| Formula | Symmetry | Case | Method | Remark | Result |
|---|---|---|---|---|---|
| MgZn3Cd2S2Se4 | Cm, No. 8 | - | DFT-HSE06 | - | MgZn5S2Se4–MgCd5S2Se4 mixing energy (Cm endmembers as reference) 10.10 meV/atom |
| Au3Al2 | R-3m, No. 166 | (10-11)-oriented surface, 10.5 Å thick | HISS | - | WF 4.57 eV |
| sulvanite-type copper tantalum telluride | - | selenium atom occupying a tellurium lattice site, 1 out of 16 | DFT-HSE06 | doubtful: it includes the strain energy of another functional's geometry | substitutional energy -0.50 eV |
| Ag2CdSiTe4 | I-42m, No. 121 | (1 0 0)-oriented surface, 6.3 Å thick | MS-PBEl | - | E_vac − E_CBM 3.41 eV |
| HfRhPtZn | I-4m2, No. 119 | nickel atom occupying a platinum lattice site, 1 out of 8 | PET-OMat-S (machine-learned potential) | - | substitutional energy 1.23 eV |
| Pd3CuGa2 | P4/mmm, No. 123 | (1 1 0)-oriented surface, 6.6 Å thick | DFT (LDA) | - | WF 4.99 eV |
| HgZn3SSe3 | Cm, No. 8 | (0 1 0)-oriented surface, 4.0 Å thick | DFT (LDA) | - | computed smallest direct gap 2.136 eV |
| 2H-copper aluminum dioxide | P63/mmc, No. 194 | (10-10)-oriented surface, 7.4 Å thick | N12-SX | - | E_vac − E_CBM 2.35 eV |
| Nb2WS4Se2 | - | two-dimensional structure | DFT (LDA) | - | electronic DOS in a window of about ±0.4 eV centered on the Fermi energy 0.629 states/eV per atom |
| Nb5WC3 | P3m1, No. 156 | tantalum atom occupying a tungsten lattice site, 1 out of 4 | rVV10 | - | electronic DOS in a window of about ±0.4 eV centered on the Fermi energy 0.445 states/eV per atom |
| 4Ha-tantalum(IV) selenide | - | niobium atom occupying a tantalum lattice site (site 1 of 3), 1 out of 12 | rVV10 | - | electronic DOS in a window of about ±0.4 eV centered on the Fermi energy 0.699 states/eV per atom |
| CrAl8 | I4/mmm, No. 139 | (0 0 1)-oriented surface, 7.8 Å thick | DFT (LDA) | doubtful: it includes the strain energy of another functional's geometry | E_surf 1.39 J/m² |
| LaScNi4 | F-43m, No. 216 | tantalum atom occupying a scandium lattice site, 1 out of 4 | DFT-HSE06 | - | substitutional energy 2.55 eV |
| Ru2NiCu5 | P3m1, No. 156 | (11-20)-oriented surface, 3.9 Å thick | DFT-r2SCAN | - | electronic DOS in a window of about ±0.2 eV centered on the Fermi energy 0.661 states/eV per atom; spin polarisation near the Fermi level -21.41 %; maximum local spin moment 1.217 Bohr magnetons |
| cesium hexachloroosmate(IV) (Cs2OsCl6) | Fm-3m, No. 225 | - | DFT (LDA) | - | magnetization M 0.22 μ_B/atom |
| Sc4Ga2O | I4/mmm | - | r2SCAN+D3(BJ)-ATM | - | E_f -1.38 eV atom⁻¹ |